| compound | symmetry | theory | bulk modulus [GPa] |
|---|---|---|---|
| Br3 Cl1 Cs2 Mg1 | Immm | PBEsol | 18 |